First-principles data

short-circuited TiN(111)/Hf0.5Zr0.5O2(001)/TiN(111) capacitor with a polar Pca2_1 film and Ti-terminated electrodes, 8 cation planes thick, ordered alloy, rock-salt TiN strained to fit the film, abrupt single-domain model, polarization counted from cubic fluorite, with 1/6 O removed for each outermost cation at its top interface, polarized toward the top interface, at the interface that the polarization points toward
functional: r2SCAN+rVV10
remark: not checked against measurements; the film reconstructed here
areal number density of film Hf to electrode Ti contacts: 12.6 per nm²
shortest Hf(film)–Ti(electrode) distance: 2.84 Å
mean separation of film Hf and electrode Ti atoms in contact across the interface: 3.23 Å